DFT results

At the DFT-PBEsol level, SrSb (P63/mmc) (on the lattice of CaSb) (remark: doubtful) shows a density of states within about 0.2 eV of the Fermi energy of 0.381 states/eV per atom and a mean Fermi velocity ⟨v$_{F}$⟩ of 5.705 10⁵ m/s. According to DFT (LDA), Ca$_{2}$PdRh (#225) has a V/N of 19 Å³ per atom. According to mBEEF, Cd$_{2}$Si$_{2}$PSb$_{3}$ (#5) has an E$_{f}$ of 0.0 eV/atom. According to GFN1-xTB (tight binding), GeSi$_{2}$ (#74) (-3% equibiaxial strain in (001), other strain components zero) has a ΔE vs. the undeformed cell of 25.83 meV atom⁻¹ and an average of the two in-plane principal stresses (tension taken as positive) of -6.550 GPa. At the DFT (LDA) level, Al2GaInN4 (R3m) (-2.4% biaxial strain in the (0001) plane) shows a V/N of 11 Å³ per atom. At the DFT-PBEsol level, M'-LuTaO4 (P2/c) shows a Voigt–Reuss–Hill shear modulus of 70.93 GPa, a Young's modulus (Voigt–Reuss–Hill average) of 183.5 GPa, a total energy with respect to the C2/c structure of -4.52 meV atom⁻¹, a Hill-averaged Poisson ratio of 0.293 and a polycrystalline longitudinal sound velocity of 4.962 km/s. At the r2SCAN+SOC level, La$_{2}$PdCu (#225) shows a V/N of 25 Å³ per atom. At the DFT-PBEsol level, BaPb$_{3}$S$_{4}$ (#65) (ε_[010] = -1.6%, uniaxial) shows a computed electronic band gap of 0.7 eV.